With r2SCAN, we obtain for the (001) surface of V7Tc7Ni3Al4B14 in Amm2 (no spin) a surface energy of 2.44 J/m².

With r2SCAN+rVV10, we obtain for the (102) surface of BNO4 in P21 a surface energy of 0.14 J/m².

With r2SCAN, we obtain for the (110) surface plane of alpha-SbO2 a surface energy of 0.85 J/m².

With r2SCAN, we obtain for the (001) surface of NbVAs2 in P21/m a surface energy of 1.44 J/m².

Calculations on the (210) surface of CdO in Pm-3m with r2SCAN (remark: perhaps lowered by a distortion) yield a surface energy of 0.73 J/m². Measurements on CdO (Fm-3m) find a mean surface energy of 0.5 J/m² (rough surface enthalpy from heat of dissolution of powder, heat of solution calorimetry).

With r2SCAN, we obtain for the (02-21) surface plane of BiInO3 in R3c a surface energy of 0.95 J/m².

Calculations on the (10-13) surface plane of NaRaP in P6_3/mmc with r2SCAN (remark: perhaps lowered by a distortion) yield a surface energy of 0.53 J/m².

Calculations on the (100) surface plane of Cs2LaF5 in Pnma with r2SCAN yield a surface energy of 0.27 J/m².